Computed values

Within BEEF-vdW, the (110) surface of Nb4Mn5Al [P4/mmm] (8.6 Å film) is found to have a density of states within about 0.2 eV of the Fermi level of 0.904 states/eV per atom, a spin polarisation near the Fermi level of -34.31 % and a largest spin moment on one atom of 2.207 μB. Within r²SCAN+SOC, BaHfAs2 (11-20) [R-3m] (10.0 Å thin film) (remark: doubtful: it includes the strain energy of another functional's geometry) is found to have a surface energy of 0.85 J/m². Within DFT-LDA, Ta substituting for Nb (next to 3 Hf, 3 Mo and 6 Nb) in Hf3Nb2Mo3C4 [P3m1] (25% Ta) is found to have a density of states within about 0.4 eV of the Fermi level of 0.712 states/eV per atom. A carbon dopant on an oxygen site in fluorite CeO2 (1 out of 32) was studied in DFT (PBEsol), where its substitution energy equals 8.74 eV. Ta3Nb2 [I4/mmm] was studied in GAM, where its density of states within about 0.4 eV of the Fermi level equals 1.377 states/eV per atom. Ta4V4GaGe3 [P2/m] was studied in BEEF-vdW, where its density of states within about 0.4 eV of the Fermi level equals 0.737 states/eV per atom. TiFeCoIn [F-43m] was studied in HSE06 hybrid DFT, where its computed band gap equals 0.85 eV. Within DFT (PBEsol), Ag2Al6As3PTe4 [Fmm2] is found to have an energy of formation of -0.35 eV per atom. A platinum dopant on an aluminum site (6-fold site) in delta-Al3Ni2 [P-3m1] (1 out of 18) was studied in DFT (PBEsol), where its density of states within about 0.4 eV of the Fermi level equals 0.381 states/eV per atom. Within r2SCAN meta-GGA, a neutral antimony-on-arsenic antisite defect (site 2 of 4) in Ga8PAs4Sb3 [Cm] (32 atoms per supercell, pure elements as reference) is found to have a defect formation energy of 0.51 eV. Within HISS+SOC, Sr4BiTe2Br (100) [I4/mmm] (16.4 Å thin film) is found to have a computed band gap of 1.39 eV. La3Fe2B2N3 [I4/mmm] was studied in HSE06 hybrid DFT, where its density of states within about 0.2 eV of the Fermi level equals 0.272 states/eV per atom, its spin polarisation near the Fermi level equals 25.53 % and its largest spin moment on one atom equals 2.616 μB. An arsenic dopant on a gold site in Ba2AuS3 [C2/m] (1 out of 5) was studied in DFT (PBEsol), where its density of states within about 0.4 eV of the Fermi level equals 0.103 states/eV per atom. Within DFT (PBEsol), MoPt2-type WPt2 (010) (7.9 Å thin film) is found to have a surface energy of 3.28 J/m². FePtAu4 [C2/m] was studied in PBEsol+DMFT, where its largest lasting moment of a d shell in the paramagnet equals 2.807 μB and its largest instantaneous moment of a d shell equals 2.897 μB. Within DFT (PBEsol), the (11-20) surface of SrAl2H2 [P-3m1] (11.3 Å film) is found to have a surface energy of 1.17 J/m².